monoclinic hafnia, complex formed by a lanthanum substitutional on hafnium and a tungsten substitutional on hafnium, charge 0, spin 1/2, about C1 symmetry, nucleus: W with 7 O at 1.92 to 2.23 Å, part of the defect and with the most spin / HSE06 (remark: transition-metal guests' couplings missed their lab check; much of the isotropic part may be the PAW potential's error; the PAW potential made test molecules' isotropic parts too large; the orbital term is left out, and may be large; the isotropic part lacks core polarization; in a test radical the isotropic part was over 25% off the all-electron value) / ¹⁸³W Fermi contact coupling a_iso -177 MHz